First-principles data

1. Y5N4 (P-3m1), no spin: r2SCAN heat of formation -1.73 eV atom⁻¹
2. K<sub>3</sub>TiMn<sub>2</sub>As<sub>3</sub>S (Cm, monoclinic): r2SCAN+rVV10 largest site-resolved magnetic moment 4.12 μ_B, spontaneous magnetization 0.00 T, ferromagnetic stabilization energy relative to the lowest competing magnetic order -64 meV per magnetic atom